formula & symmetry & method & bulk modulus [GPa] \\
\hline
diberyllium carbide & Fm-3m & LDA & 217 \\